Simulation summary

a-In–Ga–Zn–O with cation ratio In:Ga:Zn = 2:1:2, O atom (bonded to 1 In and 2 Zn; 3.03 Å from the defect) at an O vacancy holding two H (charge 0; as two H on metals; the missing O was bonded to 2 In and 1 Zn; nearest metals Zn at 2.0 Å, In at 2.1 Å, Zn at 2.9 Å, In at 3.1 Å and Zn at 3.4 Å)
functional: r2SCAN meta-GGA
remark: not checked against measurements; a learned potential made the glass; includes a lasting rearrangement of the glass; with the core hole its sign may differ
O 1s binding energy shift without final-state effects, relative to the O average in the defect-free film: 0.49 eV
defect-induced initial-state shift in the O 1s binding energy of the same atom: 0.25 eV

GaN (gallium(III) nitride), point defect Mo$_{i}$, charge +2, spin 1, about Cs symmetry, nucleus: Mo with 6 N at 2.08 to 2.43 Å and 5 Ga at 2.31 to 2.69 Å, part of the defect and with the most spin
functional: HSE06 hybrid DFT
remark: transition-metal guests' couplings missed their lab check; the orbital term is left out, and may be large
⁹⁵Mo Fermi contact coupling: 77.6 MHz
anisotropic ⁹⁵Mo hyperfine constant b (A∥ = a + 2b): -11.3 MHz

clean rutile TiO$_{2}$ (110) surface, ordered monolayer of the alcohol C18H38O (R-OH → RO* + H*, R = octadecyl, H* on a surface anion), molecular coverage 3.49 nm⁻², 2 per periodic cell
functional: BEEF-vdW on rev-vdW-DF2 geometries
remark: this kind of calculation missed its lab check; sensitive to the slab's thickness; such changes were mostly too negative; protons moved, so the layer isn't quite the equation's product
ΔΦ (vacuum level shift, no band bending): -1.62 eV

a-In–Ga–Zn–O with cation ratio In:Ga:Zn = 5:1:6, In atom (bonded to 6 O; 3.99 Å from the defect) at an O vacancy with one H 3.3 Å away (charge -1; as H on metal; the missing O was bonded to 2 In and 2 Zn; the metals nearest to the vacant site are In at 1.6 Å, Zn at 1.8 Å, Zn at 2.0 Å, Zn at 2.3 Å and Zn at 3.6 Å)
functional: LAK on r2SCAN geometries
remark: such values missed their lab check, which had only other elements; a learned potential made the glass; it may ionize in a larger cell; metals trap two of the electrons, and in HSE06 such forms are almost never as stable as charge +1
¹¹⁵In nuclear quadrupole coupling constant (C_Q): 222 MHz